Calculated properties

We ran ensemble Monte Carlo (on r2SCAN's valleys corrected by HSE06) on Zn₄CdO₅ [I4̄m2] (remark: still rising where the simulation ends) and found that its maximum drift velocity of electrons is 2.50 10⁷ cm/s.
We ran G₀W₀@r2SCAN on InYSe₂ [R3̄m] (start: r²SCAN) and found that its least direct gap by G0W0 from r2SCAN is 2.76 eV and its excess of the least direct gap over the band gap by G0W0 from r2SCAN is 1.02 eV.
When double perovskite Sc₂MnNiO₆ is calculated with HSE06, on the structure from r2SCAN+U, of the electrons alone, at long wavelengths, the birefringence is 0.076 and the refractive index is 2.354.
We ran r2SCAN+rVV10 on BiNaSe₂ [R3̄m] and found that its shear modulus is 25 GPa and its Young's modulus is 63 GPa.
When SnTi₂O₆ [P4₂/mnm] is calculated with r²SCAN, the volume is 11.0 Å³ per atom.
We ran r2SCAN+rVV10 on Sn₃BaS₄ [Pm] and found that its density is 4.89 g/cm³, its energy above competing phases is 43 meV/atom and its cohesive energy is 4.08 eV/atom.
When Ti₂GdNaO₆ [Pmn2₁] is calculated with r2SCAN+U, with HSE06's ε∞, the highest vibration at Γ, with the longitudinal shift is 817 cm⁻¹ and the largest principal refractive index is 2.29.
When the (110) zinc blende magnesium selenide surface is calculated with r2SCAN+rVV10, the surface energy is 0.64 J/m².
We ran HSE on ScSBr [Pmmn] and found that its calculated least direct gap is 3.19 eV.
When the (211) Ni₄LuP₂ surface [P4₂/mnm] (spin-paired calculation) is calculated with r²SCAN, the surface energy is 1.71 J/m².
We ran r²SCAN on Na₃GeTaSi₃O₁₂ [Ia3̄] and found that its volume is 10.6 Å³ per atom.
When Zn₃MgO₄ [Cm] is calculated with r2SCAN+rVV10, the density is 5.03 g/cm³, the energy above competing phases is 31 meV/atom and the cohesive energy is 4.24 eV/atom.
We ran r2SCAN, from the optical spectrum on Zr₅S₂ [C2/c] and found that its plasma energy of the free electrons is 2.23 eV.
When CrK₂O₃ [C2/c] is calculated with r2SCAN+U, the density is 3.22 g/cm³ and the energy above competing phases is 14 meV/atom.
When La3As2O [Pnma] is calculated with r2SCAN+rVV10, the shear modulus is 39 GPa and the Young's modulus is 98 GPa.
We ran r²SCAN on Mg₇SiN₆ [Ibam] and found that its density is 2.96 g/cm³, its energy above competing phases is 83 meV/atom and its cohesive energy is 4.21 eV/atom.